First-principles data

Crystal, Symmetry, System, Method, Remark, Highest optical phonon frequency at Γ [cm⁻¹]
Ga1 Hf1 W1, "Imma, no. 74", -, PET-MAD-S 1.6 (machine-learned potential), without LO-TO splitting, 307
Cl4 La4 S1 Se3, "Pm, no. 6", +2.4% biaxial strain in the (001) plane, DFT (r2SCAN), without LO-TO splitting, 240
ScSn3C3N, Pm, -, SevenNet-0 (machine-learned potential), without LO-TO splitting, 697
Nb2C, P-3m1, -2.4% uniaxial strain along [0001], DFT-PBEsol, without LO-TO splitting, 639
B1 In2 P3, "I-4m2, no. 119", -, PET-OMAD-S (machine-learned potential), without LO-TO splitting, 597
Cd1 Hg1 S3 Se1 Zn2, "Pm, no. 6", -1.2% biaxial strain in the (001) plane, hybrid DFT (HSE06), without LO-TO splitting, 316
F6 K1 Rh1, "R-3, no. 148", -, DFT (r2SCAN), without LO-TO splitting, 652
I1 In3 S1 Te1, "P3m1, no. 156", -, SevenNet-l3i5 (machine-learned potential), without LO-TO splitting, 155
Cd3S2Se, Immm, -, DFT (r2SCAN), without LO-TO splitting, 242
Pt2SiGe3, P3m1, -, DFT-PBEsol, without LO-TO splitting, 402
Al3 As2 Ga1 P2, "P3m1, no. 156", -, DFT-PBEsol, without LO-TO splitting, 434
tungsten digermanide, "P6₂22, no. 180", -, DFT (r2SCAN), without LO-TO splitting, 252